We ran DFT (PBEsol) on orthorhombic NbTa<sub>2</sub>Si<sub>6</sub> in C222 and found that its formation energy is -0.61 eV per atom.
When a phosphorus-on-oxygen substitution (P<sub>O</sub>) (next to 1 Ga and 3 In) in rhombohedral InZnGaO<sub>4</sub> in R3m (1 in 16) is calculated with PBEsol+D3(BJ) (remark: doubtful: it includes the strain energy of another functional's geometry), the substitution energy is 6.54 eV.
We ran r2SCAN meta-GGA on the (001) monoclinic PtCo surface in P2/m (6.5 Å film) and found that its average DOS within approximately ±0.2 eV of the Fermi level is 0.935 states/eV per atom, its degree of spin polarisation around E<sub>F</sub> is -67.66 % and its maximum site-projected spin moment is 2.108 Bohr magnetons.
When monoclinic BiSb<sub>5</sub>Te<sub>9</sub> in Cm is calculated with r2SCAN+D3(BJ), the electron band mass is 0.12 m_e.